## SiOCH model surface of methylated a-SiO2 (2.8 Si-CH3/nm², 1.4 OH/nm²), reaction O-[C3H9Si]* + Si(NCO)4 → O-Si(NCO)3* + [C3H9Si]NCO at a full inhibitor layer of (dimethylamino)trimethylsilane (bound by SiMe3(NMe2) + H* → SiC3H9* + C2H7N; 0.7 per nm²), 1.45 nm² cell, gas at 10 Pa
transition-state theory on r2SCAN+rVV10 results
remark: not checked against measurements; one patch of a glass that a learned potential made; the slab may have a lower form; with estimated vibrations
log10(ν / s⁻¹) of the reaction out of the adsorbed state at 250 °C: 11.0
log10(k/s⁻¹) from the adsorbed state at 250 °C: -11.0